Calculated properties

r²SCAN+rVV10 with HSE06 band edges predicts that P4/mmm MnIr(101) on P21/c La2Si2O7(001) (remark: this method failed a lab check: a barrier's change between two metals on one substrate) has a barrier height Φ_Bn of 3.05 eV and a barrier height Φ_Bp of 3.90 eV. r²SCAN+rVV10 with HSE06 band edges predicts that Fm-3m Al(100) on Pnma PbCl2(100) (remark: this method failed a lab check: a barrier's change between two metals on one substrate) has a barrier height Φ_Bn of 1.42 eV and a barrier height Φ_Bp of 2.84 eV.